| Formula | Symmetry | System | Functional | Result |
|---|---|---|---|---|
| VPd3 | Pm-3m | La substituting for V, 1 in 8 | SOGGA | density of states within about 0.4 eV of the Fermi level 0.894 states/eV per atom; spin polarisation near the Fermi level 69.03 %; largest spin moment on one atom 1.381 μB |
| La3NiIn5 | P31m | - | SG4 | density of states within about 0.4 eV of the Fermi level 0.607 states/eV per atom |
| Fe4PtPd | F-43m | gold dopant on an iron site, doped with 6.25% gold | r²SCAN | density of states within about 0.4 eV of the Fermi level 0.499 states/eV per atom; spin polarisation near the Fermi level -48.56 %; net spin moment of the cell 45.01 μB; largest spin moment on one atom 2.991 μB |
| MgAgF4 | P21/c | neutral antisite magnesium on the silver sublattice, 24 atoms/cell | r²SCAN | density of states within about 0.4 eV of the Fermi level 0.310 states/eV per atom |